At the r2SCAN meta-GGA level, Ba on Al's site in α-Al2O3 in R-3c shows a barium Bader net charge at a total defect charge of -1 of 1.43 e. At the r2SCAN meta-GGA level, a Ga atom (bonded to 4 O at 1.83 to 1.86 Å) (the higher in coupling of 2 such) in amorphous InGaZnO4 of low density (4.75 g/cm³) (defect-free, quenched sample 8) (remark: such values missed their lab check; a learned potential made the glass) shows a quadrupole interaction constant C_Q of the ⁷¹Ga nucleus of -7.1 MHz and a quadrupole asymmetry parameter η of 0.87. According to ωB97X-D3(BJ), the formation of ScCl₂ and CH₃Cl from ScCl₃ and CH₃ via gas-phase abstraction has a length of the reacting Sc–Cl bond in the first reactant of 2.27 Å, a Mayer bond order of the first reactant's reacting scandium–chlorine bond of 1.09 and a Hirshfeld atomic charge on scandium in reactant 1 of 0.70 e. According to ωB97M-V//ωB97X-D3(BJ), the gas-phase ion-pair formation e⁻ + BMeI → BMe⁺ + I⁻ + e⁻ (remark: not checked against measurements) has a minimum energy thermochemically required for the reaction at 0 K of 8.14 eV. According to r2SCAN on r2SCAN+rVV10 geometries, intact adsorbed acetic acid on bare β-Si3N4(0001) (coverage 0.67 per nm²) (remark: the surface is metastable, as it has a lower form; at best metastable, as a reacted form is lower) has an E_vac(with adsorbate) − E_vac(without adsorbate) of -0.08 eV. According to r2SCAN+rVV10 on rev-vdW-DF2 geometries, an ordered monolayer of the phosphonic acid C18H39O3P (R-PO(OH)2 → RPO3H* + ½ H2, R = octadecyl) on clean Ta(110) single-crystal surface (4.35 molecules per nm², 1 per cell) (remark: this kind of calculation missed its lab check; such changes were mostly too negative) has a ΔΦ of -2.67 eV. According to HSE06 hybrid DFT, interstitial H in the near-interface region of a pseudomorphic Al₀.₂₅Ga₀.₇₅N/GaN(0001) heterostructure (2.5 Å into the Al0.25Ga0.75N from interface 1, the Ga face, (0001), of GaN against Al0.25Ga0.75N, bonded to 1 N at charge +1, bonded to 3 Ga at charge -1) (remark: one site in one model; a metastable level; this method missed its lab check) has a defect transition level (0/-1) above EV of GaN of 1.91 eV, an EC − Et (0/-1, GaN) of 1.30 eV, a defect transition level (0/-1) above EV of Al₀.₂₅Ga₀.₇₅N of 2.10 eV and an EC − Et (0/-1, Al₀.₂₅Ga₀.₇₅N) of 1.61 eV. At the PBEsol with a finer k-mesh on r2SCAN+rVV10 geometries level, a shorted capacitor of polar (Pca21) Hf0.5Zr0.5O2 (001) between W(110) electrodes (8 cation planes thick, ordered alloy, bcc W strained to fit the film, abrupt single-domain model, polarization counted from cubic fluorite, with 1/2 O removed for each outermost cation at its top interface, polarized toward the top interface) (remark: the same calculation in HSE06 missed its lab check) shows a Schottky barrier for electrons ΦBn (P away from the contact) of 1.31 eV, an electron injection barrier at the electrode to which the polarization points of 0.88 eV, a hole SBH at the interface on the tail side of the polarization vector of 2.74 eV and a hole injection barrier at the electrode to which the polarization points of 3.17 eV. According to r2SCAN+rVV10, one Al adatom on free-standing monolayer 1H-MoS₂ carrying a columnar O double substitution of S (where it lands) has an Al Bader charge of 1.04 e and a closest Al–O distance of 1.84 Å. At the HSE06 hybrid DFT level, the Znᵢ defect in GaN (gallium nitride) (remark: this charge state isn't settled) shows a minimum Zn–N interatomic distance in charge state +2 of 1.99 Å. According to HSE06 hybrid DFT, an In dangling bond (backed by two P and one O) near the interface of HfO2 on In-terminated InP(001) (0.9 Å into the InP from interface 2, the lower cation-terminated (001) face of InP against HfO2, total charge +1, reaction: In-H + H in a bond of the channel → bare In + H2) (remark: one path at one site in one model; the bonds that change differ from those named; the reactants have a lower arrangement; the products have a lower arrangement; not checked against measurements) has a reaction energy (negative = exothermic) of -0.81 eV. According to B3LYP-D4/C-PCM with no outer waters, [MoO₂F₃(OH)]³⁻ dissolved in water (distorted octahedral, doublet) has a shortest Mo–F bond length of 2.076 Å, a length of the longest molybdenum–fluorine bond of 2.144 Å, a shortest bond length from Mo to oxo of 1.763 Å, a longest bond length from Mo to oxo of 1.795 Å and a d(Mo–OH) of 2.048 Å.